According to r²SCAN+SOC, holes in SrAg2Ge2 (I4/mmm) (remark: The undoped crystal's own electrons and holes change the coefficient by 10 μV/K or more up to 10²⁰ per cm³ at 300 K, up to 10²¹ at 600 K and up to 10²¹ at 900 K, and the second set's often at heavier doping and lower temperature too. Those values hang on the overlap, and on giving electrons and holes the same relaxation time. r2SCAN can close a real gap) has a Seebeck coefficient S at T = 900 K and doping concentration 1e+18 cm⁻³ of 5 uV/K, a Seebeck coefficient S at T = 900 K and doping concentration 1e+19 cm⁻³ of 5 uV/K, a Seebeck coefficient S at T = 900 K and doping concentration 1e+20 cm⁻³ of 5 uV/K and a Seebeck coefficient S at T = 900 K and doping concentration 1e+21 cm⁻³ of 5 uV/K. At the r²SCAN+SOC level, negative charge carriers (e⁻) in Tl2SnF6 (P-3m1) shows a Seebeck coefficient S at T = 900 K and doping concentration 1e+18 cm⁻³ of -642 uV/K, a Seebeck coefficient S at T = 900 K and doping concentration 1e+19 cm⁻³ of -444 uV/K, a Seebeck coefficient S at T = 900 K and doping concentration 1e+20 cm⁻³ of -252 uV/K and a Seebeck coefficient S at T = 900 K and doping concentration 1e+21 cm⁻³ of -101 uV/K. According to r²SCAN+SOC, holes in Sr2CaMoO6 (Fm-3m) has a Seebeck coefficient S at T = 900 K and doping concentration 1e+18 cm⁻³ of 852 uV/K, a Seebeck coefficient S at T = 900 K and doping concentration 1e+19 cm⁻³ of 654 uV/K, a Seebeck coefficient S at T = 900 K and doping concentration 1e+20 cm⁻³ of 456 uV/K and a Seebeck coefficient S at T = 900 K and doping concentration 1e+21 cm⁻³ of 257 uV/K. According to r²SCAN+SOC, holes in Ag2Al2Te3Se (C2) has a Seebeck coefficient S at T = 900 K and doping concentration 1e+18 cm⁻³ of 671 uV/K, a Seebeck coefficient S at T = 900 K and doping concentration 1e+19 cm⁻³ of 474 uV/K, a Seebeck coefficient S at T = 900 K and doping concentration 1e+20 cm⁻³ of 287 uV/K and a Seebeck coefficient S at T = 900 K and doping concentration 1e+21 cm⁻³ of 131 uV/K. At the HSE06+SOC level, holes in La2Be2O5 (C2/c) shows a Seebeck coefficient S at T = 900 K and doping concentration 1e+18 cm⁻³ of 771 uV/K, a Seebeck coefficient S at T = 900 K and doping concentration 1e+19 cm⁻³ of 573 uV/K, a Seebeck coefficient S at T = 900 K and doping concentration 1e+20 cm⁻³ of 376 uV/K and a Seebeck coefficient S at T = 900 K and doping concentration 1e+21 cm⁻³ of 188 uV/K. At the r²SCAN+SOC level, holes in C15 Laves phase BaPd2 (Fd-3m) (remark: The undoped crystal's own electrons and holes change the coefficient by 10 μV/K or more up to 10²⁰ per cm³ at 300 K, up to 10²⁰ at 600 K and up to 10²¹ at 900 K, and the second set's often at heavier doping and lower temperature too. Those values, of which some even have their sign reversed, hang on the overlap, and on giving electrons and holes the same relaxation time. HSE06 gives these bands no gap) shows a Seebeck coefficient S at T = 900 K and doping concentration 1e+18 cm⁻³ of -47 uV/K, a Seebeck coefficient S at T = 900 K and doping concentration 1e+19 cm⁻³ of -47 uV/K, a Seebeck coefficient S at T = 900 K and doping concentration 1e+20 cm⁻³ of -43 uV/K and a Seebeck coefficient S at T = 900 K and doping concentration 1e+21 cm⁻³ of 15 uV/K. At the hybrid DFT (HSE06) level, negative charge carriers (e⁻) in RbSmSe2 (R-3m) shows a Seebeck coefficient S at T = 900 K and doping concentration 1e+18 cm⁻³ of -673 uV/K, a Seebeck coefficient S at T = 900 K and doping concentration 1e+19 cm⁻³ of -475 uV/K, a Seebeck coefficient S at T = 900 K and doping concentration 1e+20 cm⁻³ of -280 uV/K and a Seebeck coefficient S at T = 900 K and doping concentration 1e+21 cm⁻³ of -113 uV/K. According to r²SCAN+SOC, negative charge carriers (e⁻) in Ga2Te2Se (Cc) has a Seebeck coefficient S at T = 900 K and doping concentration 1e+18 cm⁻³ of -688 uV/K, a Seebeck coefficient S at T = 900 K and doping concentration 1e+19 cm⁻³ of -492 uV/K, a Seebeck coefficient S at T = 900 K and doping concentration 1e+20 cm⁻³ of -306 uV/K and a Seebeck coefficient S at T = 900 K and doping concentration 1e+21 cm⁻³ of -148 uV/K. At the HSE06+SOC level, electrons in P2S7 (P21/c) shows a Seebeck coefficient S at T = 900 K and doping concentration 1e+18 cm⁻³ of -713 uV/K, a Seebeck coefficient S at T = 900 K and doping concentration 1e+19 cm⁻³ of -515 uV/K, a Seebeck coefficient S at T = 900 K and doping concentration 1e+20 cm⁻³ of -317 uV/K and a Seebeck coefficient S at T = 900 K and doping concentration 1e+21 cm⁻³ of -122 uV/K. According to hybrid DFT (HSE06), negative charge carriers (e⁻) in DyCuSn (P6_3/mmc) has a Seebeck coefficient S at T = 900 K and doping concentration 1e+18 cm⁻³ of -10 uV/K, a Seebeck coefficient S at T = 900 K and doping concentration 1e+19 cm⁻³ of -10 uV/K, a Seebeck coefficient S at T = 900 K and doping concentration 1e+20 cm⁻³ of -10 uV/K and a Seebeck coefficient S at T = 900 K and doping concentration 1e+21 cm⁻³ of -11 uV/K. At the HSE06+SOC level, electrons in BaGa2Sb2O7 (R32) shows a Seebeck coefficient S at T = 900 K and doping concentration 1e+18 cm⁻³ of -701 uV/K, a Seebeck coefficient S at T = 900 K and doping concentration 1e+19 cm⁻³ of -502 uV/K, a Seebeck coefficient S at T = 900 K and doping concentration 1e+20 cm⁻³ of -304 uV/K and a Seebeck coefficient S at T = 900 K and doping concentration 1e+21 cm⁻³ of -107 uV/K. At the HSE06+SOC level, holes in SrLaAgSe2S (Cmcm) shows a Seebeck coefficient S at T = 900 K and doping concentration 1e+18 cm⁻³ of 702 uV/K, a Seebeck coefficient S at T = 900 K and doping concentration 1e+19 cm⁻³ of 504 uV/K, a Seebeck coefficient S at T = 900 K and doping concentration 1e+20 cm⁻³ of 310 uV/K and a Seebeck coefficient S at T = 900 K and doping concentration 1e+21 cm⁻³ of 146 uV/K. At the HSE06+SOC level, holes in CdGeP2 chalcopyrite shows a Seebeck coefficient S at T = 900 K and doping concentration 1e+18 cm⁻³ of 652 uV/K, a Seebeck coefficient S at T = 900 K and doping concentration 1e+19 cm⁻³ of 456 uV/K, a Seebeck coefficient S at T = 900 K and doping concentration 1e+20 cm⁻³ of 272 uV/K and a Seebeck coefficient S at T = 900 K and doping concentration 1e+21 cm⁻³ of 126 uV/K. At the r²SCAN+SOC level, holes in K2UO4 (I4/mmm) shows a Seebeck coefficient S at T = 900 K and doping concentration 1e+18 cm⁻³ of 776 uV/K, a Seebeck coefficient S at T = 900 K and doping concentration 1e+19 cm⁻³ of 578 uV/K, a Seebeck coefficient S at T = 900 K and doping concentration 1e+20 cm⁻³ of 381 uV/K and a Seebeck coefficient S at T = 900 K and doping concentration 1e+21 cm⁻³ of 191 uV/K. According to r²SCAN+SOC, negative charge carriers (e⁻) in WS2 (P-6m2) (remark: The undoped crystal's own electrons and holes change the coefficient by 10 μV/K or more up to 10¹⁸ per cm³ at 900 K, and the second set's often at heavier doping and lower temperature too. Those values hang on the gap, and on giving electrons and holes the same relaxation time. r2SCAN usually makes a gap too narrow. HSE06 gives these bands a gap of 1.59 eV) has a Seebeck coefficient S at T = 900 K and doping concentration 1e+18 cm⁻³ of -733 uV/K, a Seebeck coefficient S at T = 900 K and doping concentration 1e+19 cm⁻³ of -549 uV/K, a Seebeck coefficient S at T = 900 K and doping concentration 1e+20 cm⁻³ of -353 uV/K and a Seebeck coefficient S at T = 900 K and doping concentration 1e+21 cm⁻³ of -171 uV/K. According to r²SCAN+SOC, holes in SrCu2GeS4 (P3_221) has a Seebeck coefficient S at T = 900 K and doping concentration 1e+18 cm⁻³ of 693 uV/K, a Seebeck coefficient S at T = 900 K and doping concentration 1e+19 cm⁻³ of 496 uV/K, a Seebeck coefficient S at T = 900 K and doping concentration 1e+20 cm⁻³ of 303 uV/K and a Seebeck coefficient S at T = 900 K and doping concentration 1e+21 cm⁻³ of 137 uV/K. At the r²SCAN+SOC level, negative charge carriers (e⁻) in Pb2O3 (P2_1/c) shows a Seebeck coefficient S at T = 900 K and doping concentration 1e+18 cm⁻³ of -709 uV/K, a Seebeck coefficient S at T = 900 K and doping concentration 1e+19 cm⁻³ of -519 uV/K, a Seebeck coefficient S at T = 900 K and doping concentration 1e+20 cm⁻³ of -320 uV/K and a Seebeck coefficient S at T = 900 K and doping concentration 1e+21 cm⁻³ of -123 uV/K. According to r²SCAN+SOC, negative charge carriers (e⁻) in Rb2S2 (P-62m) has a Seebeck coefficient S at T = 900 K and doping concentration 1e+18 cm⁻³ of -641 uV/K, a Seebeck coefficient S at T = 900 K and doping concentration 1e+19 cm⁻³ of -444 uV/K, a Seebeck coefficient S at T = 900 K and doping concentration 1e+20 cm⁻³ of -257 uV/K and a Seebeck coefficient S at T = 900 K and doping concentration 1e+21 cm⁻³ of -120 uV/K. At the HSE06+SOC level, electrons in SrMgCr2O8 (P-3m1) (remark: The electrons are so heavy that they may hop rather than move in bands, which the calculation assumes) shows a Seebeck coefficient S at T = 900 K and doping concentration 1e+18 cm⁻³ of -860 uV/K, a Seebeck coefficient S at T = 900 K and doping concentration 1e+19 cm⁻³ of -662 uV/K, a Seebeck coefficient S at T = 900 K and doping concentration 1e+20 cm⁻³ of -463 uV/K and a Seebeck coefficient S at T = 900 K and doping concentration 1e+21 cm⁻³ of -264 uV/K. At the HSE06+SOC level, negative charge carriers (e⁻) in BeGeAs2 (I-42d) shows a Seebeck coefficient S at T = 900 K and doping concentration 1e+18 cm⁻³ of -609 uV/K, a Seebeck coefficient S at T = 900 K and doping concentration 1e+19 cm⁻³ of -415 uV/K, a Seebeck coefficient S at T = 900 K and doping concentration 1e+20 cm⁻³ of -236 uV/K and a Seebeck coefficient S at T = 900 K and doping concentration 1e+21 cm⁻³ of -130 uV/K. At the r²SCAN+SOC level, negative charge carriers (e⁻) in La6Al2GeS14 (P3) shows a Seebeck coefficient S at T = 900 K and doping concentration 1e+18 cm⁻³ of -736 uV/K, a Seebeck coefficient S at T = 900 K and doping concentration 1e+19 cm⁻³ of -537 uV/K, a Seebeck coefficient S at T = 900 K and doping concentration 1e+20 cm⁻³ of -338 uV/K and a Seebeck coefficient S at T = 900 K and doping concentration 1e+21 cm⁻³ of -132 uV/K. At the HSE06+SOC level, holes in CaRh2O4 (Fd-3m) shows a Seebeck coefficient S at T = 900 K and doping concentration 1e+18 cm⁻³ of 842 uV/K, a Seebeck coefficient S at T = 900 K and doping concentration 1e+19 cm⁻³ of 644 uV/K, a Seebeck coefficient S at T = 900 K and doping concentration 1e+20 cm⁻³ of 446 uV/K and a Seebeck coefficient S at T = 900 K and doping concentration 1e+21 cm⁻³ of 249 uV/K. At the HSE06+SOC level, holes in AgOCN (P2_1/m) shows a Seebeck coefficient S at T = 900 K and doping concentration 1e+18 cm⁻³ of 768 uV/K, a Seebeck coefficient S at T = 900 K and doping concentration 1e+19 cm⁻³ of 570 uV/K, a Seebeck coefficient S at T = 900 K and doping concentration 1e+20 cm⁻³ of 372 uV/K and a Seebeck coefficient S at T = 900 K and doping concentration 1e+21 cm⁻³ of 180 uV/K. According to r²SCAN+SOC, holes in BiGaO3 (R3c) has a Seebeck coefficient S at T = 900 K and doping concentration 1e+18 cm⁻³ of 859 uV/K, a Seebeck coefficient S at T = 900 K and doping concentration 1e+19 cm⁻³ of 661 uV/K, a Seebeck coefficient S at T = 900 K and doping concentration 1e+20 cm⁻³ of 462 uV/K and a Seebeck coefficient S at T = 900 K and doping concentration 1e+21 cm⁻³ of 264 uV/K.